Task: estimate the r²SCAN result for Ru2NiAl [Fm-3m, cubic] (-1% equibiaxial strain in (001)).
Answer: electronic DOS in a window of about ±0.2 eV centered on the Fermi energy 1.086 states/eV per atom, mean magnitude of the group velocity on the Fermi surface 2.827 10⁵ m/s, strain energy 2.164 meV atom⁻¹ and ⟨σ∥⟩ (tension positive) -2.522 GPa

Q: What does GGA-PBEsol give for Ni2AgSn6 [C2/m, monoclinic]?
A: The electronic DOS in a window of about ±0.2 eV centered on the Fermi energy is 0.425 states/eV per atom.

Task: estimate the MS0 result for LuAuTe2 [R-3m, rhombohedral].
Answer: electronic DOS in a window of about ±0.2 eV centered on the Fermi energy 0.141 states/eV per atom

Task: estimate the LAK result for Ti2CrN3 [I4/mmm, tetragonal].
Answer: electronic DOS in a window of about ±0.2 eV centered on the Fermi energy 0.447 states/eV per atom, spin polarization P close to the Fermi level 1.15 % and maximum local spin moment 2.685 Bohr magnetons

Q: What does BEEF-vdW give for TaV2C2 [R-3m, rhombohedral] (-0.8% equibiaxial strain in (11-20))?
A: The electronic DOS in a window of about ±0.2 eV centered on the Fermi energy is 0.523 states/eV per atom.

Q: What does mBEEF give for Mn3Ga4 [Immm]?
A: The electronic DOS in a window of about ±0.2 eV centered on the Fermi energy is 0.395 states/eV per atom, the spin polarization P close to the Fermi level is -19.27 % and the maximum local spin moment is 3.562 Bohr magnetons.

Task: estimate the HSE result for Ti5Al2C3 [R-3m] (+1% biaxial strain in the (11-20) plane).
Answer: electronic DOS in a window of about ±0.2 eV centered on the Fermi energy 0.234 states/eV per atom

Q: What does r²SCAN give for GaSe [I4/mmm, tetragonal]?
A: The electronic DOS in a window of about ±0.2 eV centered on the Fermi energy is 0.082 states/eV per atom.

Q: What does GGA-PBEsol give for La2Ir3CuGa4 [P-4m2, tetragonal] (+2% equibiaxial strain in (110), other strain components zero)?
A: The electronic DOS in a window of about ±0.2 eV centered on the Fermi energy is 0.720 states/eV per atom, the strain energy is 12.31 meV atom⁻¹ and the ⟨σ∥⟩ (tension positive) is 5.088 GPa.

As measured, LaVO3 (distorted perovskite) has an ordered moment of 1.3 μB (for V, 4.2 K, neutron diffraction).
Q: What does WC give for LaVO3 [Imma, orthorhombic]?
A: The electronic DOS in a window of about ±0.2 eV centered on the Fermi energy is 0.754 states/eV per atom and the maximum local spin moment is 1.143 Bohr magnetons.

Q: What does HSE give for Ti6RhPd [Pm-3, cubic]?
A: The electronic DOS in a window of about ±0.2 eV centered on the Fermi energy is 1.015 states/eV per atom.

Q: What does GGA-PBEsol give for Hf4MoCN4 [I4mm, tetragonal]?
A: The electronic DOS in a window of about ±0.2 eV centered on the Fermi energy is 0.372 states/eV per atom.

Q: What does GGA-PBEsol give for Y2SbO2 [I4/mmm]?
A: The electronic DOS in a window of about ±0.2 eV centered on the Fermi energy is 0.131 states/eV per atom.

Task: estimate the optPBE-vdW result for W2Ru3Ni [Cm, monoclinic] (+2.4% equibiaxial strain in (100), other strain components zero).
Answer: electronic DOS in a window of about ±0.2 eV centered on the Fermi energy 1.166 states/eV per atom, strain energy 27.79 meV atom⁻¹ and ⟨σ∥⟩ (tension positive) 12.39 GPa

Task: estimate the DFT-LDA result for ScTiPbN [P-3m1].
Answer: electronic DOS in a window of about ±0.2 eV centered on the Fermi energy 0.473 states/eV per atom

Q: What does revTPSS give for ordered Hf0.5Zr0.25Ti0.25Si [Pm, monoclinic] (uniaxial [100] strain of -4.5%)?
A: The electronic DOS in a window of about ±0.2 eV centered on the Fermi energy is 0.247 states/eV per atom.

Q: What does AM05 give for Sc2TiGe [Cmcm, orthorhombic]?
A: The electronic DOS in a window of about ±0.2 eV centered on the Fermi energy is 1.230 states/eV per atom, the spin polarization P close to the Fermi level is -5.42 % and the maximum local spin moment is 1.321 Bohr magnetons.

Task: estimate the rMS-RPBEl result for cubic perovskite BaNbO3 [Pm-3m, cubic] (+2% equibiaxial strain in (110), other strain components zero).
Answer: electronic DOS in a window of about ±0.2 eV centered on the Fermi energy 0.272 states/eV per atom, strain energy 12.03 meV atom⁻¹ and ⟨σ∥⟩ (tension positive) 7.030 GPa

Task: estimate the WC result for B2 VRu [Pm-3m] (started as P4/mmm).
Answer: electronic DOS in a window of about ±0.2 eV centered on the Fermi energy 1.673 states/eV per atom and mean magnitude of the group velocity on the Fermi surface 2.996 10⁵ m/s

Task: estimate the GGA-PBEsol result for HoAs2O4I [P4/mmm, tetragonal].
Answer: electronic DOS in a window of about ±0.2 eV centered on the Fermi energy 0.268 states/eV per atom, spin polarization P close to the Fermi level -82.15 % and maximum local spin moment 3.813 Bohr magnetons

Task: estimate the GGA-PBEsol result for Pd6NiAg [P4/mmm, tetragonal] (uniaxial [001] strain of -0.5%).
Answer: electronic DOS in a window of about ±0.2 eV centered on the Fermi energy 1.522 states/eV per atom, spin polarization P close to the Fermi level -40.10 %, maximum local spin moment 0.761 Bohr magnetons, magnetocrystalline anisotropy energy (positive for an easy axis) -0.011 meV atom⁻¹, MAE per unit volume (positive for easy-axis anisotropy) -0.128 MJ/m³ and local orbital moment on the most magnetic species 0.099 Bohr magnetons

Q: What does PBEsol+SOC give for an isolated sheet of PuBr3 (remark: doubtful)?
A: The electronic DOS in a window of about ±0.2 eV centered on the Fermi energy is 1.964 states/eV per atom.

Task: estimate the GGA-PBEsol result for Co2Pd2Si [Cmmm, orthorhombic].
Answer: electronic DOS in a window of about ±0.2 eV centered on the Fermi energy 1.345 states/eV per atom, spin polarization P close to the Fermi level -67.91 % and maximum local spin moment 1.272 Bohr magnetons

Q: What does r2SCAN+SOC give for SrMg2Hg6 [Immm, orthorhombic]?
A: The electronic DOS in a window of about ±0.2 eV centered on the Fermi energy is 0.335 states/eV per atom.